First-principles data

With r2SCAN meta-GGA, we obtain for Ag7Zr6F31 (space group R-3) a distance to the convex hull of 0.0 meV per atom, a crystal binding energy relative to isolated atoms of 5.01 eV atom⁻¹ and a ρ of 5.73 g/cm^3.

Calculations on AgGaTe2 (space group P21/c) with r2SCAN and r2SCAN+rVV10 yield a maximum polar-mode LO frequency ωLO of 235 1/cm.

Calculations on rhombohedral BaBi₂SnS₆ (space group R3) with r2SCAN and r2SCAN+rVV10 yield a maximum polar-mode LO frequency ωLO of 319 1/cm.

With r2SCAN meta-GGA, we obtain for Sr2YGaS5 (space group Cmc21) a maximum polar-mode LO frequency ωLO of 406 1/cm.

Calculations on trigonal Zn₅Se₄S (space group P3m1) with r2SCAN meta-GGA yield a largest squared electromechanical coupling factor for thickness-shear vibration of 0.2 %, a largest effective e31 of a substrate-clamped film of 0.09 C/m2 and a maximum piezoelectric energy-harvesting figure of merit (FOM) of 0.09 GPa.

With r2SCAN+rVV10, we obtain for monoclinic Ba₂SiTe₄ (space group P2₁/m) a mean on-site interatomic force constant (IFC) for Ba of 48 N/m, a mean on-site interatomic force constant (IFC) for Si of 188 N/m and a mean on-site interatomic force constant (IFC) for Te of 83 N/m.

Calculations on monoclinic AgAsO₂ (space group C2) with r2SCAN meta-GGA yield a largest squared electromechanical coupling factor for thickness-shear vibration of 3.9 %, a largest effective e31 of a substrate-clamped film of 0.30 C/m2 and a maximum piezoelectric energy-harvesting figure of merit (FOM) of 1.2 GPa.

With r2SCAN meta-GGA, we obtain for monoclinic Sr₅Ge₂N₆ (space group C2/c) a mean atomic volume of 17 Å3/atom.